Calculated properties

Y substituting for Zr paired with an O vacancy at the 180° domain wall on (100) in polar orthorhombic (Pca2₁) ZrO<sub>2</sub>, with the tetragonal pattern kept and the polar layers in register, charge +1, defect at (0, 0, 0) and (0.25, -0.25, 0.25) of the non-polar parent's cell, 3-fold O site, one defect per 51 Å² of wall by r2SCAN+rVV10 (remark: not checked against measurements; the defect changes its form as the wall passes; a layer can be half reversed, so the wall's places are only nominal; the wall slides freely from some places; the fixed cell favours places midway through a step; the wall is held partway through a step, so it depends on the defects' spacing; uncorrected for its images' field, which can attract the wall) -> defect–wall interaction energy, with attraction counted as positive 0.547 eV
OH-terminated amorphous SiO<sub>2</sub> (4.1 OH nm⁻²), reaction O-H* + Mo(PhEt)2 → O-Mo(PhEt)(PhEt·H)* (Mo(PhEt)2 = bis(ethylbenzene)molybdenum) at a full inhibitor layer of bis(dimethylamino)dimethylsilane (bound by SiMe2(NMe2)2 + H* → SiC4H12N* + C2H7N; 2.1 per nm²), less one molecule per cell,, 1.45 nm² cell, gas at 10 Pa by transition-state theory on r2SCAN+rVV10 (remark: not checked against measurements; a lower path may exist; a spectator ligand has slipped on or left its metal; an unconfirmed saddle; one patch of a glass that a learned potential made; the reference layer relaxed to a lower form; the slab has a lower form; with estimated vibrations) -> activation energy for reaction out of the adsorbed state from the Arrhenius equation at 250 °C 2.55 eV, log10 A (s⁻¹), reaction from the adsorbed state, 250 °C 12.7, lg(k/s⁻¹) for the reaction starting from the adsorbed state, 250 °C -11.8, log10 of the backward rate constant (s⁻¹) at 250 °C -3.1, log10 of the reaction probability per impingement at T = 250 °C -22.5